{"compound": "stibnite Sb₂S₃", "space_group": "Pnma, No. 62", "system": "nanosheet, 1 layer", "method": "LDA", "CBM depth below vacuum [eV]": 4.48}
{"compound": "In3Ga3P2As4", "space_group": "P3m1", "system": "Cd substituting for In (next to 4 P), 1 in 9", "method": "PBEsol", "substitutional energy [eV]": 0.76}